Relaxed structures from a DFT study of a vacancy of O at the 180° domain wall on (100) in polar orthorhombic (Pca21) ZrO2

They can include metastable forms and reference structures, such as a clean host or a free molecule. Learned potentials proposed many of the starting structures, and made any amorphous part.

The defect with the wall at one place (O127Zr64), relaxed in r2SCAN+rVV10:
191
Lattice="5.0826 5.0604 0 -5.0826 5.0604 0 -0.0706 -0.079 42.0612" pbc="T T T"
Zr 0.09 4.954 0.163
Zr 0.09 10.014 0.163
O -2.787 5.816 0.612
O 2.295 5.816 0.612
O -1.246 3.428 1.268
O -1.246 8.488 1.268
O 1.295 3.616 1.373
O 1.295 8.677 1.373
O -0.456 0.778 1.965
O -0.456 5.839 1.966
Zr -2.427 4.918 2.458
Zr 2.655 4.918 2.458
Zr 0.069 2.573 2.789
Zr 0.069 7.634 2.788
O -3.096 6.665 3.268
O 1.987 6.665 3.268
O -1.176 3.956 3.874
O 3.906 3.956 3.874
O -3.723 3.936 4.018
O 1.36 3.936 4.018
O -0.591 1.583 4.562
O -0.591 6.644 4.562
Zr -2.455 2.568 5.084
Zr -2.455 7.628 5.084
Zr 0.087 4.919 5.418
Zr 0.087 9.979 5.418
O -3.139 5.91 5.934
O 1.943 5.91 5.933
O -1.179 3.542 6.484
O -1.179 8.602 6.484
O 1.362 3.549 6.66
O 1.363 8.609 6.66
O -0.604 0.85 7.193
O -0.604 5.91 7.194
Zr -2.453 4.919 7.722
Zr 2.63 4.919 7.722
Zr 0.086 2.564 8.05
Zr 0.086 7.625 8.05
O -3.148 6.63 8.579
O 1.935 6.631 8.578
O -1.178 3.937 9.113
O 3.904 3.938 9.113
O -3.719 3.935 9.298
O 1.363 3.935 9.297
O -0.608 1.57 9.827
O -0.608 6.63 9.827
Zr -2.454 2.562 10.359
Zr -2.454 7.622 10.359
Zr 0.087 4.919 10.685
Zr 0.087 9.98 10.685
O -3.15 5.913 11.218
O 1.932 5.913 11.218
O -1.177 3.546 11.746
O -1.177 8.606 11.746
O 1.364 3.546 11.934
O 1.364 8.608 11.936
O -0.609 0.852 12.463
O -0.61 5.913 12.463
Zr -2.453 4.918 12.996
Zr 2.629 4.918 12.995
Zr 0.088 2.561 13.321
Zr 0.089 7.622 13.322
O -3.152 6.625 13.855
O 1.935 6.629 13.853
O -1.176 3.931 14.382
O 3.907 3.933 14.382
O -3.717 3.931 14.577
O 1.365 3.933 14.567
O -0.608 1.566 15.103
O -0.608 6.625 15.097
Zr -2.452 2.558 15.634
Zr -2.452 7.62 15.629
Zr -4.992 4.919 15.963
Zr 0.089 4.916 15.954
O -3.144 5.909 16.491
O 1.935 5.906 16.483
O -1.176 3.546 17.018
O -1.173 8.602 17.018
O 1.366 3.537 17.198
O 1.366 8.61 17.22
O -0.597 0.846 17.75
O -0.606 5.909 17.738
Zr -2.448 4.918 18.269
Zr 2.629 4.907 18.264
Zr 0.093 2.565 18.594
Zr 0.092 7.616 18.6
O -3.138 6.628 19.128
O 1.952 6.629 19.099
O -1.178 3.937 19.649
O 3.904 3.93 19.656
O 1.363 3.942 19.823
O -3.721 3.901 19.885
O -0.549 1.611 20.414
O -0.594 6.63 20.383
Zr -2.437 2.539 20.884
Zr -2.452 7.625 20.895
Zr -4.967 4.919 21.236
Zr 0.07 4.91 21.236
O -3.089 5.849 21.72
O 1.968 5.881 21.721
O -1.26 3.57 22.308
O -1.124 8.612 22.294
O 1.348 3.514 22.413
O -0.487 0.81 23.088
O -0.457 5.859 23.07
Zr -2.487 4.942 23.53
Zr 2.62 4.942 23.519
Zr 0.102 2.595 23.845
Zr 0.126 7.658 23.821
O -2.833 6.818 24.231
O 2.26 6.822 24.192
O -1.283 3.829 24.998
O 3.799 3.838 24.984
O -3.831 4.159 24.964
O 1.257 4.176 24.98
O 0.249 1.732 25.728
O 0.278 6.795 25.732
Zr -2.687 2.59 26.126
Zr 2.404 2.598 26.124
Zr -0.102 4.947 26.45
Zr -0.104 9.997 26.451
O -2.085 5.872 26.879
O 2.994 5.867 26.877
O 1.169 3.526 27.546
O 1.17 8.588 27.544
O -1.377 3.576 27.677
O -1.372 8.639 27.674
O 0.532 0.825 28.246
O 0.533 5.885 28.253
Zr -2.658 4.925 28.743
Zr 2.423 4.923 28.745
Zr -0.11 2.579 29.072
Zr -0.109 7.638 29.075
O -1.983 6.657 29.571
O 3.098 6.655 29.571
O -3.923 3.954 30.149
O 1.16 3.954 30.15
O -1.383 3.946 30.315
O 3.699 3.946 30.315
O 0.571 1.59 30.856
O 0.57 6.652 30.859
Zr -2.651 2.574 31.377
Zr 2.431 2.573 31.377
Zr -0.106 4.927 31.708
Zr -0.106 9.988 31.707
O -1.964 5.917 32.227
O 3.119 5.917 32.227
O 1.16 3.552 32.774
O 1.16 8.613 32.774
O -1.382 3.553 32.949
O -1.382 8.614 32.949
O 0.581 0.856 33.489
O 0.581 5.916 33.49
Zr -2.647 4.926 34.012
Zr 2.436 4.926 34.012
Zr -0.107 2.573 34.343
Zr -0.107 7.633 34.342
O -1.961 6.643 34.867
O 3.122 6.643 34.867
O -3.922 3.944 35.407
O 1.161 3.944 35.407
O -1.381 3.949 35.578
O 3.702 3.949 35.578
O 0.577 1.583 36.132
O 0.577 6.644 36.132
Zr -2.647 2.573 36.645
Zr 2.435 2.572 36.645
Zr -0.105 4.923 36.979
Zr -0.105 9.984 36.979
O -1.97 5.907 37.501
O 3.113 5.907 37.501
O 1.163 3.555 38.047
O 1.163 8.616 38.047
O -1.383 3.535 38.189
O -1.383 8.595 38.19
O 0.535 0.825 38.796
O 0.535 5.886 38.797
Zr -2.629 4.918 39.274
Zr 2.453 4.918 39.274
Zr -0.132 2.573 39.605
Zr -0.133 7.633 39.605
O -2.104 6.713 40.098
O 2.979 6.713 40.098
O -3.855 3.875 40.691
O 1.228 3.875 40.691
O -1.314 4.063 40.795
O 3.768 4.063 40.795
O 0.228 1.675 41.452
O 0.227 6.736 41.452
Zr -2.65 2.538 41.9
Zr 2.433 2.537 41.899

The defect with the wall at one place (O127Zr64), relaxed in r2SCAN+rVV10:
191
Lattice="5.0826 5.0604 0 -5.0826 5.0604 0 -0.0706 -0.079 42.0612" pbc="T T T"
Zr 0.09 4.955 0.163
Zr 0.09 10.015 0.163
O -2.787 5.817 0.611
O 2.295 5.817 0.611
O -1.245 3.429 1.268
O -1.245 8.49 1.268
O 1.295 3.617 1.373
O 1.295 8.678 1.373
O -0.456 0.78 1.965
O -0.456 5.84 1.965
Zr -2.427 4.92 2.458
Zr 2.656 4.92 2.458
Zr 0.07 2.574 2.788
Zr 0.07 7.635 2.788
O -3.096 6.667 3.267
O 1.987 6.667 3.267
O -1.176 3.957 3.873
O 3.906 3.957 3.873
O -3.723 3.937 4.018
O 1.36 3.937 4.018
O -0.592 1.584 4.562
O -0.592 6.645 4.562
Zr -2.455 2.569 5.084
Zr -2.455 7.629 5.084
Zr 0.087 4.92 5.418
Zr 0.087 9.98 5.418
O -3.139 5.911 5.933
O 1.943 5.911 5.933
O -1.179 3.543 6.484
O -1.179 8.604 6.484
O 1.362 3.55 6.659
O 1.362 8.611 6.659
O -0.604 0.851 7.193
O -0.604 5.912 7.193
Zr -2.453 4.921 7.722
Zr 2.629 4.921 7.721
Zr 0.085 2.566 8.05
Zr 0.085 7.626 8.05
O -3.149 6.632 8.578
O 1.934 6.632 8.578
O -1.179 3.939 9.113
O 3.904 3.939 9.113
O -3.72 3.936 9.298
O 1.363 3.936 9.297
O -0.609 1.571 9.826
O -0.609 6.632 9.826
Zr -2.455 2.564 10.358
Zr -2.455 7.624 10.358
Zr 0.086 4.921 10.685
Zr 0.086 9.982 10.685
O -3.151 5.915 11.218
O 1.931 5.915 11.217
O -1.178 3.547 11.746
O -1.178 8.608 11.746
O 1.363 3.548 11.934
O 1.364 8.61 11.936
O -0.611 0.854 12.461
O -0.612 5.915 12.461
Zr -2.454 4.919 12.996
Zr 2.629 4.92 12.995
Zr 0.087 2.562 13.32
Zr 0.088 7.623 13.321
O -3.154 6.626 13.856
O 1.932 6.629 13.853
O -1.177 3.933 14.381
O 3.906 3.935 14.382
O -3.718 3.932 14.578
O 1.364 3.933 14.568
O -0.611 1.567 15.1
O -0.612 6.625 15.095
Zr -2.453 2.559 15.635
Zr -2.453 7.622 15.63
Zr -4.993 4.921 15.962
Zr 0.087 4.918 15.953
O -3.15 5.914 16.494
O 1.93 5.91 16.484
O -1.177 3.548 17.016
O -1.173 8.604 17.017
O 1.366 3.541 17.202
O 1.366 8.614 17.224
O -0.607 0.851 17.742
O -0.614 5.915 17.73
Zr -2.448 4.921 18.27
Zr 2.628 4.909 18.265
Zr 0.089 2.566 18.593
Zr 0.088 7.617 18.6
O -3.149 6.624 19.134
O 1.939 6.623 19.104
O -1.179 3.939 19.648
O 3.902 3.931 19.657
O 1.362 3.941 19.837
O -3.722 3.901 19.893
O -0.566 1.602 20.391
O -0.617 6.617 20.364
Zr -2.436 2.535 20.882
Zr -2.456 7.622 20.896
Zr -4.972 4.922 21.241
Zr 0.061 4.914 21.242
O -3.119 5.873 21.753
O 1.92 5.919 21.753
O -1.255 3.552 22.308
O -1.11 8.588 22.291
O 1.36 3.533 22.445
O -0.595 0.855 23.029
O -0.555 5.891 23.029
Zr -2.487 4.929 23.546
Zr 2.623 4.933 23.532
Zr 0.091 7.644 23.841
Zr 0.075 2.583 23.87
O 2.01 6.707 24.317
O -3.112 6.705 24.356
O -1.198 3.927 24.948
O 3.88 3.934 24.928
O -3.747 3.979 25.026
O 1.337 4.004 25.046
O -0.478 1.634 25.718
O -0.458 6.716 25.72
Zr -2.471 2.566 26.146
Zr -2.467 7.631 26.142
Zr -4.975 4.903 26.466
Zr 0.095 4.917 26.467
O -2.792 5.767 26.866
O 2.262 5.775 26.869
O 1.256 3.343 27.612
O -1.287 3.659 27.624
O 1.255 8.405 27.611
O -1.285 8.736 27.62
O 0.264 0.711 28.354
O 0.245 5.768 28.366
Zr -2.672 4.91 28.765
Zr 2.401 4.91 28.763
Zr -0.098 2.562 29.086
Zr -0.102 7.626 29.088
O -2.088 6.699 29.521
O 2.998 6.694 29.521
O -3.909 3.978 30.183
O 1.172 3.978 30.185
O -1.37 3.927 30.309
O 3.712 3.929 30.309
O 0.534 1.617 30.885
O 0.534 6.679 30.885
Zr -2.655 2.577 31.38
Zr 2.427 2.578 31.381
Zr -0.107 4.924 31.711
Zr -0.106 9.984 31.711
O -1.983 5.905 32.208
O 3.1 5.905 32.208
O 1.161 3.547 32.788
O 1.162 8.607 32.787
O -1.38 3.553 32.947
O -1.38 8.614 32.947
O 0.57 0.849 33.496
O 0.57 5.909 33.496
Zr -2.649 4.925 34.012
Zr 2.434 4.925 34.012
Zr -0.106 2.573 34.344
Zr -0.106 7.634 34.344
O -1.967 6.646 34.861
O 3.116 6.646 34.861
O -3.92 3.947 35.412
O 1.162 3.947 35.412
O -1.379 3.95 35.577
O 3.703 3.95 35.577
O 0.573 1.586 36.134
O 0.573 6.647 36.135
Zr -2.647 2.574 36.645
Zr 2.436 2.574 36.645
Zr -0.104 4.923 36.98
Zr -0.104 9.984 36.98
O -1.971 5.907 37.498
O 3.111 5.907 37.498
O 1.164 3.555 38.048
O 1.164 8.615 38.048
O -1.382 3.535 38.188
O -1.382 8.596 38.189
O 0.534 0.825 38.797
O 0.534 5.885 38.797
Zr -2.629 4.918 39.274
Zr 2.454 4.918 39.274
Zr -0.132 2.573 39.605
Zr -0.132 7.634 39.605
O -2.104 6.714 40.097
O 2.979 6.714 40.097
O -3.854 3.876 40.691
O 1.229 3.876 40.691
O -1.313 4.064 40.794
O 3.769 4.064 40.794
O 0.228 1.676 41.452
O 0.227 6.737 41.452
Zr -2.649 2.538 41.899
Zr 2.434 2.538 41.899

The defect with the wall at one place (O127Zr64), relaxed in r2SCAN+rVV10:
191
Lattice="5.0826 5.0604 0 -5.0826 5.0604 0 -0.0706 -0.079 42.0612" pbc="T T T"
Zr 0.09 4.953 0.164
Zr 0.091 10.014 0.163
O -2.785 5.816 0.611
O 2.292 5.815 0.611
O -1.245 3.428 1.267
O -1.245 8.489 1.268
O 1.296 3.615 1.373
O 1.296 8.676 1.373
O -0.457 0.778 1.964
O -0.456 5.838 1.966
Zr -2.426 4.918 2.458
Zr 2.656 4.918 2.458
Zr 0.07 2.572 2.788
Zr 0.07 7.633 2.788
O -3.096 6.665 3.268
O 1.987 6.665 3.268
O -1.176 3.955 3.873
O 3.907 3.956 3.873
O -3.722 3.935 4.018
O 1.361 3.935 4.018
O -0.591 1.583 4.562
O -0.591 6.643 4.562
Zr -2.455 2.567 5.084
Zr -2.455 7.628 5.084
Zr 0.087 4.918 5.418
Zr 0.087 9.979 5.418
O -3.139 5.91 5.933
O 1.944 5.91 5.933
O -1.179 3.542 6.484
O -1.179 8.602 6.484
O 1.363 3.548 6.659
O 1.363 8.609 6.659
O -0.604 0.849 7.193
O -0.604 5.91 7.193
Zr -2.453 4.919 7.722
Zr 2.63 4.919 7.722
Zr 0.086 2.564 8.05
Zr 0.086 7.624 8.05
O -3.148 6.63 8.578
O 1.935 6.63 8.578
O -1.178 3.937 9.113
O 3.905 3.937 9.113
O -3.719 3.934 9.298
O 1.364 3.934 9.297
O -0.609 1.569 9.826
O -0.609 6.629 9.825
Zr -2.454 2.562 10.358
Zr -2.454 7.622 10.358
Zr 0.087 4.919 10.685
Zr 0.087 9.98 10.685
O -3.151 5.913 11.218
O 1.931 5.913 11.218
O -1.177 3.546 11.745
O -1.177 8.606 11.746
O 1.364 3.546 11.934
O 1.365 8.608 11.936
O -0.611 0.852 12.461
O -0.611 5.913 12.461
Zr -2.453 4.917 12.996
Zr 2.63 4.918 12.995
Zr 0.088 2.56 13.32
Zr 0.089 7.621 13.321
O -3.154 6.623 13.856
O 1.932 6.627 13.854
O -1.176 3.931 14.38
O 3.907 3.932 14.382
O -3.717 3.929 14.578
O 1.366 3.931 14.569
O -0.611 1.564 15.099
O -0.612 6.623 15.094
Zr -2.452 2.556 15.635
Zr -2.452 7.619 15.63
Zr -4.993 4.919 15.962
Zr 0.089 4.917 15.953
O -3.15 5.913 16.495
O 1.93 5.908 16.485
O -1.175 3.546 17.016
O -1.172 8.601 17.017
O 1.368 3.54 17.203
O 1.367 8.612 17.225
O -0.608 0.85 17.74
O -0.615 5.914 17.727
Zr -2.447 4.919 18.27
Zr 2.63 4.906 18.266
Zr 0.09 2.563 18.592
Zr 0.088 7.614 18.6
O -3.151 6.619 19.137
O 1.936 6.617 19.107
O -1.177 3.936 19.647
O 3.903 3.929 19.657
O 1.363 3.936 19.842
O -3.72 3.896 19.896
O -0.571 1.596 20.384
O -0.623 6.611 20.357
Zr -2.434 2.531 20.882
Zr -2.455 7.618 20.898
Zr -4.973 4.919 21.241
Zr 0.058 4.913 21.242
O -3.128 5.876 21.76
O 1.908 5.926 21.762
O -1.255 3.549 22.309
O -1.107 8.584 22.291
O 1.362 3.535 22.458
O -0.616 0.866 23.007
O -0.576 5.899 23.012
Zr 2.623 4.934 23.535
Zr -2.491 4.926 23.55
Zr 0.084 7.636 23.847
Zr 0.071 2.578 23.872
O 1.973 6.676 24.346
O -3.149 6.673 24.384
O -1.184 3.946 24.943
O 3.894 3.95 24.923
O -3.732 3.952 25.061
O 1.354 3.974 25.08
O -0.581 1.595 25.667
O -0.565 6.672 25.673
Zr -2.461 2.579 26.159
Zr -2.461 7.641 26.155
Zr -4.994 4.918 26.488
Zr 0.082 4.926 26.489
O -3.091 5.877 26.979
O 1.988 5.883 26.979
O -1.201 3.57 27.569
O -1.198 8.636 27.564
O 1.341 3.522 27.68
O 1.339 8.58 27.678
O -0.473 0.802 28.346
O -0.476 5.862 28.354
Zr -2.468 4.937 28.781
Zr 2.615 4.939 28.779
Zr 0.108 2.593 29.103
Zr 0.105 7.653 29.104
O -2.811 6.793 29.508
O 2.268 6.793 29.508
O -1.284 3.835 30.255
O 3.799 3.837 30.253
O -3.825 4.159 30.251
O 1.258 4.16 30.252
O 0.25 1.732 30.996
O 0.246 6.792 30.997
Zr -2.675 2.592 31.401
Zr 2.409 2.592 31.401
Zr -0.099 4.936 31.723
Zr -0.099 9.998 31.724
O -2.09 5.863 32.157
O 2.993 5.863 32.157
O 1.174 3.52 32.822
O 1.174 8.581 32.822
O -1.369 3.571 32.942
O -1.369 8.631 32.941
O 0.53 0.82 33.524
O 0.531 5.88 33.523
Zr -2.654 4.92 34.016
Zr 2.428 4.92 34.015
Zr -0.107 2.575 34.347
Zr -0.107 7.636 34.347
O -1.988 6.657 34.841
O 3.095 6.657 34.842
O -3.92 3.95 35.425
O 1.163 3.95 35.425
O -1.38 3.948 35.576
O 3.703 3.948 35.576
O 0.562 1.592 36.141
O 0.562 6.652 36.141
Zr -2.65 2.573 36.645
Zr 2.433 2.573 36.645
Zr -0.104 4.921 36.982
Zr -0.104 9.981 36.982
O -1.978 5.902 37.492
O 3.104 5.903 37.492
O 1.165 3.551 38.053
O 1.165 8.611 38.053
O -1.382 3.533 38.188
O -1.382 8.594 38.188
O 0.53 0.821 38.799
O 0.531 5.881 38.799
Zr -2.629 4.916 39.274
Zr 2.454 4.916 39.274
Zr -0.131 2.572 39.605
Zr -0.132 7.632 39.605
O -2.107 6.713 40.095
O 2.977 6.712 40.096
O -3.853 3.874 40.693
O 1.229 3.875 40.693
O -1.313 4.062 40.794
O 3.769 4.063 40.794
O 0.228 1.675 41.452
O 0.222 6.736 41.453
Zr -2.649 2.537 41.9
Zr 2.435 2.537 41.899
